DFT results

| Crystal | System | Method | Remark | ¹¹⁵In nuclear quadrupole coupling constant (C_Q) [MHz] |
|---|---|---|---|---|
| In-Ga-Zn oxide (amorphous, 4:2:3 metal atomic ratio) | In atom (bonded to 5 O; 3.75 Å from the defect) at an O vacancy (charge +2; the missing O was bonded to 2 In, 1 Ga and 1 Zn; nearest metals Zn at 1.8 Å, Ga at 2.5 Å, In at 2.6 Å, In at 2.7 Å and Zn at 3.5 Å) | HSE06 on r2SCAN geometries | such values missed their lab check, which had only other elements; a learned potential made the glass; the structure isn't a minimum in HSE06 | -156 |